Simulation summary

Crystal & System & Functional & Remark & ¹¹⁵In quadrupolar coupling constant C_Q [MHz] \\
\hline
low-density non-crystalline InGaZnO$_{4}$ (mass density 5.53 g/cm³) & In atom (bonded to 5 O at 2.07 to 2.19 Å), defect-free, quenched sample 3 & r²SCAN with semicore states & such values missed their lab check, which had only other elements; a learned potential made the glass & 217 \\